DFT results

When Mg$_{2}$O(OH)$_{2}$ (P-3m1) is calculated with r²SCAN+rVV10, the computed band gap is 4.73 eV. When PrFe$_{4}$B$_{4}$ (P4$_{2}$/n) is calculated with r2SCAN meta-GGA, the bulk modulus is 156 GPa. We ran r²SCAN+rVV10 on ErMn$_{2}$Ge$_{2}$ (I4/mmm) and found that its formation energy is -0.58 eV per atom. We ran r2SCAN meta-GGA on SrO$_{2}$ (strontium dioxide) (I4/mmm) and found that its bulk modulus is 87 GPa. When Zr$_{3}$SiO (Cmcm) is calculated with r2SCAN meta-GGA, the shear modulus is 93 GPa and the Young's modulus is 234 GPa. We ran HSE06 hybrid DFT on kesterite Cu$_{2}$ZnSiTe$_{4}$ (NSP calculation) and found that its volume is 26.9 Å³ per atom. As measured, CdHg (β) has a formation enthalpy of -8.7 kJ/mol (298 K, from liquid Hg). When ordered Hg$_{0.5}$Cd$_{0.5}$ (R-3m) is calculated with r2SCAN meta-GGA, the formation energy is 0.00 eV per atom. When Sr$_{3}$AlGe$_{2}$ (Pnma) is calculated with r2SCAN meta-GGA, the energy of the cheapest swap of two unlike atoms is 0.70 eV.